Ba2YO3F (P4/nmm) by r²SCAN => hole conductivity effective mass (directional harmonic mean) 1.206 m_0
Fr2 H6 Pd1 (#225) by r²SCAN => hole conductivity effective mass (directional harmonic mean) 1.772 m_0
Mg4 O16 Te3 W1 (#5) by r²SCAN (remark: doubtful) => hole conductivity effective mass (directional harmonic mean) 8.050 m_0
Pb1 S3 Se1 Sn3 (#8) by rev-vdW-DF2 => hole conductivity effective mass (directional harmonic mean) 0.173 m_0, PbSn<sub>3</sub>S<sub>4</sub>–PbSn<sub>3</sub>Se<sub>4</sub> mixing energy (Pm endmembers as reference) 4.358 meV/atom
Cl6 K1 V1 (#216) by GGA-PBEsol (remark: doubtful) => hole conductivity effective mass (directional harmonic mean) 1.532 m_0
Ag2 Ga1 Ge1 In1 O6 (#5) by GGA-PBEsol => hole conductivity effective mass (directional harmonic mean) 1.770 m_0, Voigt–Reuss–Hill shear modulus 33.23 GPa, aggregate Young's modulus Y (VRH) 90.33 GPa, maximum zone-centre vibrational frequency of the computational cell 634.8 cm-1, Ag<sub>2</sub>In<sub>2</sub>GeO<sub>6</sub>–Ag<sub>2</sub>Ga<sub>2</sub>GeO<sub>6</sub> mixing energy (C2/m endmembers as reference) 12.85 meV/atom, Poisson's ratio (Voigt–Reuss–Hill average) 0.359
Al1 Mg1 Nb1 Ru1 (#216) by WC (remark: doubtful) => hole conductivity effective mass (directional harmonic mean) 0.362 m_0
Cd8 S1 Se4 Te3 (#8) by GGA-PBEsol => hole conductivity effective mass (directional harmonic mean) 0.157 m_0, Cd<sub>2</sub>SeS–Cd<sub>2</sub>TeSe mixing energy (Pmc21 endmembers as reference) 10.55 meV/atom
BaAl2Se4 (Cccm) by r²SCAN (remark: doubtful: two programs disagree under PBEsol) => hole conductivity effective mass (directional harmonic mean) 0.752 m_0
As4 Ca2 In2 Sr1 (#12) by r²SCAN (remark: doubtful) => hole conductivity effective mass (directional harmonic mean) 0.290 m_0
Cd1 Hg1 Na4 Se8 Sn2 (#111) by HLE17 => hole conductivity effective mass (directional harmonic mean) 0.916 m_0
Hf2 S10 Sn1 Ti2 (#12), sheet, 1-layer-thick film by rVV10 => hole conductivity effective mass (directional harmonic mean) 0.317 m_0
MgCd4S3Te2 (I-4m2) by TM (remark: doubtful) => hole conductivity effective mass (directional harmonic mean) 0.353 m_0
Bi1 Ca2 Mg1 Sb1 (#36) by r2SCAN+SOC => hole conductivity effective mass (directional harmonic mean) 0.170 m_0
H1 I1 Te1 Zr1 (#160), sheet, 2-layer by rVV10 => hole conductivity effective mass (directional harmonic mean) 0.808 m_0
As6 Br1 Ca4 Cl1 O24 Pb6 (#147) by r²SCAN (remark: doubtful) => hole conductivity effective mass (directional harmonic mean) 1.550 m_0
O16 Si4 Ti3 Zr1 (#5) by LAK => hole conductivity effective mass (directional harmonic mean) 1.593 m_0
Mg1 O8 Sr2 V2 (#166) by GGA-PBEsol (remark: doubtful) => hole conductivity effective mass (directional harmonic mean) 1.774 m_0
Cd4 Hf1 O12 Sn3 (#2) by r²SCAN => hole conductivity effective mass (directional harmonic mean) 2.252 m_0, CdSnO<sub>3</sub>–CdHfO<sub>3</sub> mixing energy (Pnma endmembers as reference) -2.996 meV/atom
Ca1 Cl1 S1 Tl1 (#160), sheet, 2-layer by optB88-vdW => hole conductivity effective mass (directional harmonic mean) 6.748 m_0
BeZnSi2As4 (I-4) by HSE => hole conductivity effective mass (directional harmonic mean) 0.225 m_0
Mo2 Se6 W1 (#8) by rev-vdW-DF2 => hole conductivity effective mass (directional harmonic mean) 0.936 m_0
ordered MgAs<sub>0.5</sub>P<sub>3.5</sub> (#1) by r2SCAN+rVV10 => hole conductivity effective mass (directional harmonic mean) 0.374 m_0, median optical excitation energy 4.699 eV
CdAlSbS (R3m) by r2SCAN+SOC => hole conductivity effective mass (directional harmonic mean) 0.205 m_0
Al6 As4 P1 Sb1 (#8) by GGA-PBEsol => hole conductivity effective mass (directional harmonic mean) 0.246 m_0, Voigt–Reuss–Hill shear modulus 38.04 GPa, aggregate Young's modulus Y (VRH) 96.72 GPa, maximum zone-centre vibrational frequency of the computational cell 399.9 cm-1, Al<sub>3</sub>PAs<sub>2</sub>–Al<sub>3</sub>SbAs<sub>2</sub> mixing energy (Imm2 endmembers as reference) 9.006 meV/atom, Poisson's ratio (Voigt–Reuss–Hill average) 0.271
Hf1 S5 Te1 Zr2 (#1) by HSE06+D3 => hole conductivity effective mass (directional harmonic mean) 0.379 m_0, Hf<sub>3</sub>S<sub>5</sub>Te–Zr<sub>3</sub>S<sub>5</sub>Te mixing energy (R3 endmembers as reference) 0.608 meV/atom
BaPbZr2O6 (Fm-3m) by GGA-PBEsol (remark: doubtful) => hole conductivity effective mass (directional harmonic mean) 1.545 m_0
Li2PbGeS3Se (Cm) by DFT-LDA (remark: doubtful) => hole conductivity effective mass (directional harmonic mean) 0.689 m_0
Al2 As1 Ga2 Sb3 (#8) by r²SCAN => hole conductivity effective mass (directional harmonic mean) 0.147 m_0
CdBr2 (R-3m), sheet, 1 layer by r2SCAN+rVV10 => hole conductivity effective mass (directional harmonic mean) 0.885 m_0
SrMg3C8 (Cm) by r²SCAN (remark: doubtful) => hole conductivity effective mass (directional harmonic mean) 4.857 m_0
Cu1 Ga1 S1 Te1 (#9) by BEEF-vdW => hole conductivity effective mass (directional harmonic mean) 0.248 m_0